Computed values

r2SCAN+rVV10 gives monoclinic Ga1 La3 O1 [C2/m, #12] a magnetization M of 0.00 μB per atom. r2SCAN+rVV10 predicts that orthorhombic As3 Rb2 [Fmmm, #69] has a dE_g/dP of 17.0 meV/GPa, a theoretical band gap volume deformation potential of -0.27 eV, a theoretical volume deformation potential of the minimum direct band gap of -0.34 eV and a modulus of hydrostatic compression of 15.8 GPa. r2SCAN+rVV10 gives cubic Ag1 Am1 Cl6 Cs2 [Fm-3m, #225] an electron effective mass m* of 4.20 mₑ. r2SCAN+rVV10 gives monoclinic C14H15BrO3 [P21, #4] a number of 4p electrons per bromine atom in filled states of 5.1 and a DOS-weighted average of E − E_VBM over occupied Br 4p states of -1.35 eV. r2SCAN+U+rVV10 gives rhombohedral Br6 K2 Mn1 Sn1 [R-3, #148] a hole eff. mass (ab plane) of 1.7 mₑ and a hole effective mass along [001] of 1.6 mₑ. r2SCAN+rVV10 gives monoclinic C14H12BrNO2 [Pc, #7] a N-site Vzz of -7.49 ×10²¹ V/m², a η of the EFG at N of 0.10, a magnitude of the N quadrupole coupling constant of 3.70 MHz, a highest ν_NQR(N) of 2.87 MHz, a Br-site Vzz of 72.9 ×10²¹ V/m² and a η of the EFG at Br of 0.08. HSE gives rhombohedral Mg1 Mn3 Ni1 O8 [R-3m, #166] a theoretical direct band gap of 3.39 eV. r²SCAN predicts that tetragonal Cu1 In2 Sc3 [P4/mmm, #123] has a plasma energy of 3.40 eV, an rms band velocity at the Fermi level of 4.23 ×10⁵ m/s, a product of electrical resistivity ρ and carrier mean free path λ of 19.1 ×10⁻¹⁶ Ω m², a lowest plasma frequency ωp of 1.65 eV, a maximum plasma energy ħω_p of 3.99 eV and a product of resistivity and electron mean free path along the most favourable axis of 14.0 ×10⁻¹⁶ Ω m². r2SCAN+rVV10 gives orthorhombic Cl4 Li1 Na2 Tl1 [Cmcm, #63] a minimum lithium–chlorine bond distance d_min of 2.29 Å, a minimum sodium–chlorine bond distance d_min of 2.72 Å and a minimum thallium–chlorine bond distance d_min of 3.22 Å. r²SCAN predicts that monoclinic N1 Sc6 Zr2 [C2/c, #15] has an elastic tensor component C11 of 146 GPa, an elastic tensor component C12 of 34.2 GPa, an elastic tensor component C13 of 36.0 GPa, an elastic tensor component C22 of 137 GPa, an elastic tensor component C23 of 54.0 GPa and an elastic tensor component C33 of 147 GPa. r²SCAN gives orthorhombic O13 Pb4 Sb2 Sn2 [Imm2, #44] a DOS effective mass md* of the conduction band of 0.30 mₑ, an effective density of states in the conduction band at 300 K of 4.2e+18 per cm³, a ΔE to next CB of 1.37 eV, a hole effective mass mh* of 3.9 mₑ, an effective hole mass for density of states calculations of 7.2 mₑ and an effective valence band density of states (300 K) of 4.9e+20 per cm³. r2SCAN+U predicts that monoclinic Bi1 Ca1 Fe1 La1 O6 [Pc, #7] has a Bi atomic magnetic moment μ(Bi) of -0.09 μ_B and a Fe atomic magnetic moment μ(Fe) of 3.90 μ_B.